Simulation summary

surface obtained by adding 13.1 O atoms per nm² to bare Ru(10-10), recoil ejection of RuO from the surface, kick along the outward normal to the group RuO as a whole with ligands that it shared with its neighbours, which has 8 Ru-Ru, 2 Ru-O and 2 O-Ru bonds to the surface and whose Ru lies 1.59 Å below the highest atom, 0.92 nm² cell at 0 K, one trajectory after a recoil of 10.74 eV
functional: r2SCAN molecular dynamics
peak restoring force on the RuO group: 4.85 eV/Å
Δz of RuO at F_max: 0.480 Å
ejection angle from the surface normal as the RuO clears the surface: 43 °
E∥ of RuO as it clears the surface: 0.16 eV
internal (rotational + vibrational) kinetic energy of the ejected RuO as it comes clear: 0.09 eV
kinetic energy Ek of the slab as the RuO comes free of the surface: 1.62 eV